Task: estimate the PBE+D3(BJ) result for HfZr2S5Se (P3m1) (sheared by +6.75% between the [1-100] and [11-20] axes).
Answer: ΔE vs. the undeformed cell 17.31 meV atom⁻¹ and tangential stress 3.673 GPa